| Crystal | Method | Remark | Δφ(θ = 1/4 ML) [eV] |
|---|---|---|---|
| oxygen on a monolayer of Re on Ir on Pd(111) at -2% strain | r2SCAN (our DFT code) | may be unconverged | 0.00 |
| O on Be(0001) under -2.8% strain | r2SCAN (our DFT code, free layers: 2, k points: 12, layers: 4) | may be unconverged | 0.26 |
| oxygen on -3%-strained Co_ML/Os(0001) | the mean of r2SCAN and BEEF-vdW | may be unconverged | 0.58 |
| O on Ni(111) under +5% strain | r2SCAN (our DFT code) | may be unconverged | 0.78 |
| O on Hf(0001) under +1.5% strain | the mean of r2SCAN and BEEF-vdW | may be unconverged | -0.30 |
| oxygen on two atomic layers of copper supported on the (110) face of vanadium (strain +2%) | BEEF-vdW (Quantum ESPRESSO, free layers: 2, layers: 4) | may be unconverged | 0.52 |
| O/Fe(1 ML)/Ni(111) | the mean of r2SCAN and BEEF-vdW | may be unconverged | 0.54 |
| O on Zr(0001) under +2% strain | the mean of r2SCAN and BEEF-vdW | may be unconverged | -0.18 |
| oxygen on +3%-strained Pt_ML/Ag(111) | the mean of r2SCAN and BEEF-vdW | may be unconverged | -0.10 |
| O-covered Re–Pt–Re(0001) surface under a strain of -3.8% | r2SCAN (our DFT code) | may be unconverged | 0.01 |